First-principles data

[HSE06 hybrid DFT] KLiZrF6 (P312) (remark: doubtful): electron effective mass = 7.38 m₀
[PET-MAD-S 1.6 (machine-learned potential)] tetragonal AlZn2AgSe4 (I-42m): compression modulus = 58 GPa
[r2SCAN meta-GGA] orthorhombic Ti2BaKO6 (Pmm2): density of electronic states g(E) within roughly 0.2 eV on either side of the Fermi level = 0.499 states/eV per atom
[HSE06 hybrid DFT] tetragonal ordered K0.5Rb0.5BrF (I4mm): theoretical energy gap = 3.4 eV
[HSE06 hybrid DFT] Sr2TiNbO6 (I4/m) (remark: doubtful: it includes the strain energy of another functional's geometry): formation energy = -3.1 eV/atom
[DFT-LDA] TaRu2Ti (Fm-3m): density of electronic states g(E) within roughly 0.2 eV on either side of the Fermi level = 0.912 states/eV per atom, average Fermi velocity = 3.362 10⁵ m/s
[r2SCAN meta-GGA] Ca2ZrTiO6 (C2/m) (remark: doubtful: two programs disagree under PBEsol): static dielectric constant = 87
[r2SCAN+D3(BJ)-ATM] cubic AlMo (Fd-3m) (remark: doubtful): average Fermi velocity = 4.625 10⁵ m/s